First-principles data

* NbSCl (space group F-43m, #216): vdW-DF-cx V/N 20.1 A^3/atom